First-principles data

| compound | symmetry | method | result |
|---|---|---|---|
| ScHfTaO6 | P-31c | DFT (PBEsol) | elastic Debye temperature 493.9 K |
| Al$_2$Ru$_2$Ce$_2$C | C2/m | PET-OMat-S (machine-learned potential) | bulk modulus 89 GPa |